First-principles data

When RuO4 adsorbed on a full inhibitor layer of pivalic acid (bound by tBuCOOH + OH* → C5H9O2* + H2O; 0.7 per nm²) on methylated amorphous SiO₂ with 2.8 Si-CH₃/nm² and 1.4 OH/nm² (model of SiOCH) (surface cell area 1.45 nm²) is calculated with transition-state theory on rev-vdW-DF2//r2SCAN+rVV10 (remark: not checked against measurements; one patch of a glass that a learned potential made; the slab may have a lower form; with estimated vibrations), the Arrhenius E_des for intact molecular desorption at 250 °C is 0.35 eV, the base-10 logarithm of the rate constant for desorption of the intact molecule in s⁻¹ at 150 °C is 11.3, the base-10 logarithm of the rate constant for desorption of the intact molecule in s⁻¹ at 250 °C is 12.1 and the base-10 logarithm of the rate constant for desorption of the intact molecule in s⁻¹ at 350 °C is 12.6.